Simulation summary

1. titanium iron germanide (Ti2Fe3Ge) in #194: r2SCAN+SOC magneto-crystalline anisotropy energy density K_MCA -0.15 MJ/m³, magneto-crystalline anisotropy energy E_MCA -0.025 meV per magnetic atom